Computed values

Q: What does r2SCAN give for Sc3MnAl3Sn2 (space group P-62m)?
A: The mean Bader charge (Sc) is 1.46 e, the mean Bader charge (Mn) is -1.70 e, the mean Bader charge (Al) is 0.55 e and the mean Bader charge (Sn) is -2.16 e.

Task: estimate the r2SCAN result for Ba2Au6AlBi (space group R-3m).
Answer: volume 25.9 Å³ per atom

Task: estimate the r2SCAN result for Ti2FeAs (space group P21/m).
Answer: plasma frequency 2.12 eV, rms Fermi velocity 2.08 ×10⁵ m/s, resistivity times mean free path 24.0 ×10⁻¹⁶ Ω m², lowest plasma frequency 2.03 eV, highest plasma frequency 2.28 eV and resistivity times mean free path along best axis 19.9 ×10⁻¹⁶ Ω m²

Q: What does r2SCAN give for La2IrAu (space group R-3m)?
A: The interband ε2 (0.5 eV) is 60, the interband ε2 (0.75 eV) is 18, the interband ε2 (1 eV) is 14, the interband ε2 (1.25 eV) is 22, the interband ε2 (1.5 eV) is 27 and the interband ε2 (2 eV) is 14.